Crystal, Space group, Case, Theory, Remark, γ_surf [J/m^2]
PbVO3, P4mm, (201) surface, r²SCAN+rVV10, may be polar, 0.99
CaSc2O3F, Cmcm, (023) surface, PBEsol, -, 0.95
CuHg2BS4, I-4, (103) surface plane, r2SCAN, -, 0.36
Ba3(AsO4)2 (barium arsenate), R-3m, (01-15) surface plane, r2SCAN, -, 0.65
Y6Pt7Cu, R-3, (3-1-21) surface, r2SCAN, -, 1.31
HfTi2N3, Cmcm, (100) surface, r2SCAN, -, 1.55
Ti3GeO8, C222, (011) surface plane, r2SCAN, -, 0.99
tungsten aluminum carbide WAl2C3, Cmc2_1, (100) surface plane, r2SCAN, -, 1.76